First-principles data

Formula, System, Functional, Remark, Initial-state In 1s binding energy relative to the average for indium in the defect-free film [eV], Initial-state chemical shift of the In 1s XPS binding energy from the same atom's defect-free value [eV]
amorphous InGaZnO4 of low density (4.75 g/cm³), "In atom (bonded to 5 O; to 6 O without the defect; 2.43 Å from the defect) at an O vacancy (charge +2; the missing O was bonded to 1 In and 2 Ga; nearest metals Ga at 1.9 Å, Ga at 2.0 Å, In at 2.4 Å, Ga at 3.3 Å and Ga at 3.5 Å)", r2SCAN meta-GGA, "not checked against measurements; a learned potential made the glass; without the cell's charged background, about 0.2 eV higher per unit of positive charge; with the core hole its sign may differ", 0.28, 0.41